DFT results

- Ca2RhGaN (P4/mmm, tetragonal): DFT-PBEsol elastic modulus C33 313.6 GPa, elastic modulus C44 45.76 GPa, polycrystalline Poisson's ratio ν (Hill average) 0.272, polycrystalline longitudinal sound velocity 5.401 km/s, transverse wave speed cT in a polycrystalline solid 3.021 km/s, θD from elastic constants 379.4 K
- YCu2Al3 (P6/mmm, hexagonal): AM05 elastic modulus C33 229.6 GPa, elastic modulus C44 86.41 GPa, polycrystalline Poisson's ratio ν (Hill average) 0.208, polycrystalline longitudinal sound velocity 6.448 km/s, transverse wave speed cT in a polycrystalline solid 3.915 km/s, θD from elastic constants 508.3 K
- AlIn3O6 (R3): DFT-PBEsol elastic modulus C33 240.2 GPa, elastic modulus C44 71.46 GPa, polycrystalline Poisson's ratio ν (Hill average) 0.311, polycrystalline longitudinal sound velocity 6.457 km/s, transverse wave speed cT in a polycrystalline solid 3.380 km/s, θD from elastic constants 498.0 K
- Cs2AgCl7 (I4/mmm): DFT (LDA) elastic modulus C33 67.56 GPa, elastic modulus C44 7.05 GPa, polycrystalline Poisson's ratio ν (Hill average) 0.321